[SCAN+rVV10] HfTiS2Se2 in C2/m, sheet, 1 layer: E_vac − E_VBM = 5.83 eV
[HSE06] CdEuPb (11-20) surface in P6_3mc, hexagonal, t_film = 5.0 Å: maximum local spin moment = 6.983 Bohr magnetons
[r2SCAN] CsCl-type CoSi in Pm-3m, cubic, In dopant on a Co site (In_Co), 3.12% In doping: D(E) averaged from about 0.4 eV below to about 0.4 eV above E_F = 0.534 states/eV per atom, DOS spin polarization near E_F = -58.07 %, net spin magnetic moment per cell = 25.32 Bohr magnetons, maximum local spin moment = 0.949 Bohr magnetons
[r²SCAN+D3(BJ)] Mo3S7SeTa in P3m1, trigonal, neutral Se-on-S antisite (Se_S) (site 3 of 7), periodic cell with 48 atoms: D(E) averaged from about 0.4 eV below to about 0.4 eV above E_F = 0.182 states/eV per atom